DFT results

formula; symmetry; system; functional; result
AlGa2Sc3N6; Cm, monoclinic; +1.6% equibiaxial strain in (100), other strain components zero; DFT (r2SCAN); orientationally averaged effective hole mass (harmonic average) 0.840 mₑ
barium chloride (BaCl2); P-3m1, trigonal; -; DFT (LDA); computed direct band gap 4.696 eV